Calculated properties

Within DFT-r2SCAN, KMn2F6 (Fm-3m) is found to have a largest atomic magnetic moment of 3.82 μB, a saturation magnetisation μ_0M_s of 0.82 T, an abs(P(E_F)) of 100 % and a min(E_non-FM) − E_FM of 23 meV per magnetic atom.
Within r2SCAN+U, triclinic Na3MnFe2O6 (No. 2) is found to have a largest atomic magnetic moment of 3.98 μB, a saturation magnetisation μ_0M_s of 0.55 T and a min(E_non-FM) − E_FM of -23 meV per magnetic atom.
Within DFT-r2SCAN, Na11Mn8(PO4)P8 (C2) is found to have a largest atomic magnetic moment of 3.74 μB and a saturation magnetisation μ_0M_s of 0.00 T.
Within DFT-r2SCAN, tetragonal CsMn2As2 (No. 139) is found to have a largest atomic magnetic moment of 3.79 μB, a saturation magnetisation μ_0M_s of 0.00 T, an abs(P(E_F)) of 0.0 % and a min(E_non-FM) − E_FM of -178.3 meV per magnetic atom.
TiVMn (P4/nmm) was studied in DFT-r2SCAN, where its largest atomic magnetic moment equals 2.34 μB, its saturation magnetisation μ_0M_s equals 0.00 T, its abs(P(E_F)) equals 0.0 % and its min(E_non-FM) − E_FM equals -8.2 meV per magnetic atom.
Within r2SCAN+U, triclinic Sr4Mn2Mo2O11 (No. 1) is found to have a largest atomic magnetic moment of 3.18 μB, a saturation magnetisation μ_0M_s of 0.00 T and a min(E_non-FM) − E_FM of -66 meV per magnetic atom.
Within DFT-PBE, rhombohedral Nb2FeP3 (No. 167) is found to have a largest atomic magnetic moment of 1.97 μB, a saturation magnetisation μ_0M_s of 0.00 T, an abs(P(E_F)) of 0.0 % and a min(E_non-FM) − E_FM of -7 meV per magnetic atom.
monoclinic Bi2CuGeO6 (No. 15) was studied in DFT-r2SCAN, where its largest atomic magnetic moment equals 0.64 μB, its saturation magnetisation μ_0M_s equals 0.00 T and its min(E_non-FM) − E_FM equals -4 meV per magnetic atom.
Within DFT-r2SCAN, CaCe2PbN (P4/mmm) is found to have a largest atomic magnetic moment of 0.98 μB, a saturation magnetisation μ_0M_s of 0.23 T and an abs(P(E_F)) of 41 %.
Within DFT-r2SCAN, orthorhombic Cr3TcO8 (No. 65) is found to have a largest atomic magnetic moment of 2.09 μB, a saturation magnetisation μ_0M_s of 0.88 T, an abs(P(E_F)) of 100 % and a min(E_non-FM) − E_FM of 52 meV per magnetic atom.
Within DFT-r2SCAN, orthorhombic UVB4 (No. 65) is found to have a largest atomic magnetic moment of 1.46 μB, a saturation magnetisation μ_0M_s of 0.00 T, an abs(P(E_F)) of 0.0 % and a min(E_non-FM) − E_FM of -80 meV per magnetic atom.
monoclinic CuAu(SeO3)2 (No. 14) was studied in DFT-r2SCAN, where its largest atomic magnetic moment equals 0.64 μB and its saturation magnetisation μ_0M_s equals 0.00 T.
cubic InMo4S8 (No. 216) was studied in DFT-r2SCAN, where its largest atomic magnetic moment equals 0.18 μB, its saturation magnetisation μ_0M_s equals 0.05 T and its min(E_non-FM) − E_FM equals 1 meV per magnetic atom.
tetragonal CsFeF4 (No. 123) was studied in DFT-r2SCAN, where its largest atomic magnetic moment equals 3.94 μB, its saturation magnetisation μ_0M_s equals 0.00 T and its min(E_non-FM) − E_FM equals -145 meV per magnetic atom.
orthorhombic AgFe2VO6 (No. 43) was studied in DFT-PBE, where its largest atomic magnetic moment equals 3.22 μB, its saturation magnetisation μ_0M_s equals 0.00 T and its min(E_non-FM) − E_FM equals -415 meV per magnetic atom.
Within BEEF-vdW, Y2ZnGe (I-4m2) is found to have a largest atomic magnetic moment of 0.13 μB, a saturation magnetisation μ_0M_s of 0.06 T and an abs(P(E_F)) of 0.0 %.
GdS (Fm-3m) was studied in r2SCAN+rVV10, where its largest atomic magnetic moment equals 7.03 μB, its saturation magnetisation μ_0M_s equals 0.00 T, its abs(P(E_F)) equals 0.0 % and its min(E_non-FM) − E_FM equals -51 meV per magnetic atom.
Cu(AsF6)F (Imma) was studied in r2SCAN+rVV10, where its largest atomic magnetic moment equals 0.75 μB, its saturation magnetisation μ_0M_s equals 0.00 T and its min(E_non-FM) − E_FM equals -27 meV per magnetic atom.
Within DFT-r2SCAN, cubic NiPt6Be (No. 225) is found to have a largest atomic magnetic moment of 0.98 μB, a saturation magnetisation μ_0M_s of 0.16 T, an abs(P(E_F)) of 23 % and a min(E_non-FM) − E_FM of 16 meV per magnetic atom.
Within r2SCAN+rVV10, Na2ThS3 (P63/mmc) is found to have a largest atomic magnetic moment of 0.44 μB, a saturation magnetisation μ_0M_s of 0.09 T, an abs(P(E_F)) of 38 % and a min(E_non-FM) − E_FM of 40.7 meV per magnetic atom.
tetragonal RbCuF4 (No. 140) was studied in DFT-HSE06, where its largest atomic magnetic moment equals 1.27 μB, its saturation magnetisation μ_0M_s equals 0.00 T and its min(E_non-FM) − E_FM equals -149 meV per magnetic atom.
Within DFT-PBE, tetragonal Fe2CrO6 (No. 98) is found to have a largest atomic magnetic moment of 2.82 μB, a saturation magnetisation μ_0M_s of 0.00 T and a min(E_non-FM) − E_FM of -465 meV per magnetic atom.
Within r2SCAN+U, LiMnVO4 (Cmcm) is found to have a largest atomic magnetic moment of 4.19 μB, a saturation magnetisation μ_0M_s of 0.00 T and a min(E_non-FM) − E_FM of -9 meV per magnetic atom.
Within r2SCAN+U, trigonal Rb2AgCrCl6 (No. 164) is found to have a largest atomic magnetic moment of 2.77 μB, a saturation magnetisation μ_0M_s of 0.00 T and a min(E_non-FM) − E_FM of -1 meV per magnetic atom.
Within DFT-r2SCAN, Gd2WO6 (P2/c) is found to have a largest atomic magnetic moment of 6.83 μB, a saturation magnetisation μ_0M_s of 0.00 T and a min(E_non-FM) − E_FM of -4 meV per magnetic atom.
Within DFT-r2SCAN, Ca2FeTiO6 (P-1) is found to have a largest atomic magnetic moment of 3.06 μB, a saturation magnetisation μ_0M_s of 0.00 T and a min(E_non-FM) − E_FM of -15 meV per magnetic atom.
Within r2SCAN+U, tetragonal K2NiCoF6 (No. 123) is found to have a largest atomic magnetic moment of 2.62 μB, a saturation magnetisation μ_0M_s of 0.00 T and a min(E_non-FM) − E_FM of -61 meV per magnetic atom.
Within DFT-r2SCAN, tetragonal Ba2RuP (No. 129) is found to have a largest atomic magnetic moment of 0.10 μB, a saturation magnetisation μ_0M_s of 0.04 T, an abs(P(E_F)) of 13 % and a min(E_non-FM) − E_FM of 43 meV per magnetic atom.
hexagonal Ca5Sb3 (No. 193) was studied in r2SCAN+rVV10, where its largest atomic magnetic moment equals 0.07 μB, its saturation magnetisation μ_0M_s equals 0.05 T, its abs(P(E_F)) equals 22 % and its min(E_non-FM) − E_FM equals 35 meV per magnetic atom.
GdHg2Cd (Fm-3m) was studied in DFT-r2SCAN, where its largest atomic magnetic moment equals 7.13 μB, its saturation magnetisation μ_0M_s equals 0.00 T, its abs(P(E_F)) equals 0.0 % and its min(E_non-FM) − E_FM equals -17 meV per magnetic atom.
Within r2SCAN+U, Rb4Co2F11 (I4mm) (remark: the magnetic order is undecided) is found to have a largest atomic magnetic moment of 0.91 μB, a saturation magnetisation μ_0M_s of 0.04 T and a min(E_non-FM) − E_FM of 0.0 meV per magnetic atom.
Within r2SCAN+U, triclinic Li3NiF5 (No. 1) is found to have a largest atomic magnetic moment of 1.74 μB, a saturation magnetisation μ_0M_s of 0.00 T and a min(E_non-FM) − E_FM of -20.1 meV per magnetic atom.